DFT results

r2SCAN+rVV10 run on F-terminated monoclinic HfO2(001) (7.6 bridging F/nm²), F atom (bonded to Mo, and to Hf of the surface; one of 3 alike) of intact adsorbed MoF6, areal coverage of 0.95 per square nanometer (remark: one of several forms of this termination; the surface is metastable, as it has a lower form; partly dissociated, with a bond stretched by over 18%; at best metastable, as a reacted form is lower) finished: F-Mo bond distance = 2.17 angstrom, adsorbate–surface F–Hf bond length = 2.15 angstrom, height h above the top non-H atom of the adsorbate-free slab = 1.1 angstrom